formula	space group	system	functional	remark	surface energy per unit area [J m-2]
Sr2Ca(110)	#139	thickness t = 11.6 Å	PBEsol	-	0.41
HgZn2SSe2(010)	#8	thickness t = 4.0 Å	r²SCAN+D4+SOC	doubtful: it includes the strain energy of another functional's geometry	0.37
CsGaBiH	P3m1	(11-20) surface, 6.8 Å film	HSE06	doubtful: it includes the strain energy of another functional's geometry	0.27
D4 silver antimony telluride(110)	-	thickness t = 9.0 Å	LDA	doubtful: it includes the strain energy of another functional's geometry	0.37
BeCu2I4(101)	#121	thickness t = 21.0 Å	SG4	doubtful: it includes the strain energy of another functional's geometry	0.08
In2S2Se	C2/c	(001) surface, 14.9 Å film	TM	doubtful: it includes the strain energy of another functional's geometry	0.19
Mg2Ir3Sb(10-10)	#164	thickness t = 11.5 Å	rev-vdW-DF2	doubtful: it includes the strain energy of another functional's geometry	1.62
CdZnO2(010)	#36	thickness t = 12.6 Å	r2SCAN	-	1.25
Zr4VN4(101)	#87	thickness t = 7.6 Å	PET-OMat-S (machine-learned potential)	-	1.77
Ti6Sn2O	P-3m1	(0001) surface, 9.4 Å film	SevenNet-l3i5 (machine-learned potential)	-	1.22
Rb4SSe(101)	#123	thickness t = 9.0 Å	MS0	doubtful: it includes the strain energy of another functional's geometry	0.16
Mo3Zn2N	P4132	(001) surface, 5.0 Å film	vdW-DF-C09	doubtful: it includes the strain energy of another functional's geometry	3.11